r²SCAN gives Pb6CdSTe6 in R3m (+1% biaxial strain in the (0001) plane) a strain energy of 1.273 meV atom⁻¹ and an average in-plane stress (tensile positive) of 0.647 GPa.
PET-OMat-S (machine-learned potential) predicts that Pt5PbP in P4/mmm (-1.2% biaxial strain in the (110) plane) has a strain energy of 4.355 meV atom⁻¹ and an average in-plane stress (tensile positive) of -3.492 GPa.